We ran r2SCAN on r2SCAN+rVV10 geometries on a freestanding (-111)-oriented monoclinic Hf0.5Zr0.5O2 (P21/c) thin film with a thickness of 6 cation layers (Hf and Zr in alternate planes, bare, doped with 2 La for Hf and 1 O vacancy per 44 Å² cell, dopants in the second cation layer) (remark: not checked against measurements; includes a move of the O vacancy to the surface) and found that its ΔE_sol(La) (hex. La2O3 in, monoclinic HfO2 out) is 0.695 eV per La and its change in vacuum-level discontinuity on dopant incorporation (surface near the dopants minus remote surface) is -0.04 eV.
When a freestanding (-111)-oriented monoclinic HfO2 (P21/c) thin film with a thickness of 6 cation layers (bare, doped with 1 La for Hf and 1 F for O per 44 Å² cell, dopants in the middle layers) is calculated with LDA on r2SCAN+rVV10 geometries (remark: not checked against measurements), the solution energy (taking up hexagonal La2O3 and HF and giving off monoclinic HfO2 and H2O) is 0.038 eV per La and the absolute value of the change in the vacuum potential jump on dopant incorporation is 0.38 eV.